Calculated properties

Task: estimate the r2SCAN+rVV10 result for a C atom (in CH3O3S; bonded to 3 H and S) of reacted MeSO3H (split into CH3O3S (on Si) and H (on O)) on dried amorphous SiO2, with strained, exposed Si and 1.4 free OH per nm² (coverage 0.69 per nm²) (remark: one small patch, and a learned potential made the glass; the surface is metastable, as it has a lower form; other products may be lower).
Answer: r(C-H) 1.09 Å, r(C-S) 1.76 Å and height above the topmost non-hydrogen atom of the adsorbate-free surface 2.4 Å